ordered Al0.5In0.25Ga0.25N (I-4) by r2SCAN → polycrystalline shear wave velocity 4.457 km s⁻¹, θD^el 648.5 K
Mg3WRh4 (I4/mmm), neutral W on the Rh site (WRh), 32-atom cell by PBEsol → electronic density of states near the Fermi level (within about 0.4 eV) 0.425 states/eV per atom
Rh3Co (P63/mmc), Au replacing Rh (AuRh), 1 in 18 by r2SCAN → cell parameter a 5.361 Å, c lattice constant 4.310 Å, mean dopant-site bond length (CN = 12) 2.702 Å, relative change in volume per atom 1.212 %
Pt2Sn5, (10-11) slab, about 8 Å thick, with Ge for the outermost Sn by PBEsol (remark: doubtful) → electronic density of states near the Fermi level (within about 0.2 eV) 0.466 states/eV per atom
Pt2ZnGe (P21/m) by PBEsol → electronic density of states near the Fermi level (within about 0.4 eV) 0.342 states/eV per atom
magnesium metastannate(11-20) surface (R3c), 7.9 Å film by HSE06 → γ_surf 1.7 J m-2
MoSTe (P-6m2), Br substituting for Te, 1 in 8 by BEEF-vdW → computed occupied-unoccupied gap 0.000 eV
TeAsCl, neutral vacant Cl site (VCl) in a sheet, 36-atom cell by HISS → computed largest gap near EF 1.736 eV, net spin magnetic moment per cell 1 Bohr magnetons, maximum local spin moment 0.096 Bohr magnetons
TaPd2 (Immm), (010) surface, 3.8 Å film by HSE06 → electronic density of states near the Fermi level (within about 0.2 eV) 0.608 states/eV per atom
NbTi5C6 (P2/m), O substituting for C (site 2 of 4), 1 in 24 by PBEsol → electronic density of states near the Fermi level (within about 0.4 eV) 0.243 states/eV per atom
WCo2Ni(100) surface (I4/mmm), 9.0 Å film by r2SCAN+rVV10 → electronic density of states near the Fermi level (within about 0.2 eV) 1.297 states/eV per atom
CaHgSn, (10-10) film, about 8 Å thick, with Au for the outermost Hg by r2SCAN (remark: doubtful) → vacuum work function 4.5 eV
La438 (I4/mmm), S replacing Ni (SNi) (site 2 of 2), 1 in 6 by PBEsol → electronic density of states near the Fermi level (within about 0.4 eV) 0.233 states/eV per atom, spin polarisation near the Fermi level -32.42 %, net spin magnetic moment per cell 2.182 Bohr magnetons, maximum local spin moment 0.404 Bohr magnetons
Ta4Nb2Si2C7P (P3m1), far pair by HSE06 (remark: doubtful: it includes the strain energy of another functional's geometry) → pair interaction energy E_int (negative values indicate attraction) -1.221 eV
NbVAu10 (C2/m) by HSE06 (remark: not the ground state) → average volume per atom 18 Å^3/atom
ScCrAs2 (R-3m) by PBEsol+DMFT → computed bandgap 0.0 eV
Zn3SeTe2 (Pmm2), Bi replacing Te (BiTe) (site 2 of 3), 1 in 8 by HSE06 (remark: doubtful) → net spin magnetic moment per cell 0.000 Bohr magnetons, maximum local spin moment 0.000 Bohr magnetons
K2CdSn (Cmcm), neutral Cu interstitial (Cu(i)), 32-atom cell, from the pure elements by r2SCAN+D3(BJ)-ATM (remark: doubtful: it includes the strain energy of another functional's geometry) → defect formation enthalpy ΔHf 1.4 eV
Ca2Ir4ZnGa3 (P-4m2), neutral Zn on the Ca site (ZnCa), 30-atom cell by HSE03 → electronic density of states near the Fermi level (within about 0.4 eV) 0.329 states/eV per atom
Zr2Pd2Au(001) surface (Cmcm), 4.9 Å film by PBEsol → electronic density of states near the Fermi level (within about 0.2 eV) 0.822 states/eV per atom
Sc3Ni8In (P3m1), neutral vacant Sc site (VSc) (next to 12 Ni and 4 Sc), 36-atom cell, from the pure elements by HSE06 (remark: doubtful: it includes the strain energy of another functional's geometry) → defect formation enthalpy ΔHf 2.4 eV
La8Ge5As (I-4) by optB88-vdW → electronic density of states near the Fermi level (within about 0.4 eV) 0.684 states/eV per atom
Mg3Y2Cu(10-10) surface (P63/mmc), 15.2 Å film by SG4 → vacuum work function 3.3 eV
Pd2Ag5 (C2/m) by optB88-vdW → electronic density of states near the Fermi level (within about 0.4 eV) 0.283 states/eV per atom
Mg2Sn5 (P4/mbm) by PET-MAD-S 1.6 (machine-learned potential) → bulk elastic modulus 47 GPa
Sc4BBr3Cl2(010) surface (C2/m), 5.4 Å film by r2SCAN → vacuum work function 2.7 eV
ordered LiHf0.75Ti0.25RhPb (P-43m) by PBEsol → average volume per atom 17 Å^3/atom
IrRhP4 (Pc) by rSCAN → average volume per atom 15 Å^3/atom
ordered Ge0.75Si0.25 (P3m1), Bi replacing Si (BiSi) (site 1 of 4), 1 in 12 by PBEsol (remark: doubtful) → net spin magnetic moment per cell 0.284 Bohr magnetons, maximum local spin moment 0.023 Bohr magnetons
MgCuP (F-43m) by LDA (remark: doubtful: it includes the strain energy of another functional's geometry) → formation energy from the elements -0.4 eV per atom
Rh2NiAl (P4/mmm), neutral N interstitial, 32-atom cell, from the pure elements by AM05 (remark: doubtful: it includes the strain energy of another functional's geometry) → defect formation enthalpy ΔHf 0.7 eV
ruthenium monoboride (Immm), Fe replacing Ru (FeRu), 25% Fe by r2SCAN → electronic density of states near the Fermi level (within about 0.4 eV) 0.374 states/eV per atom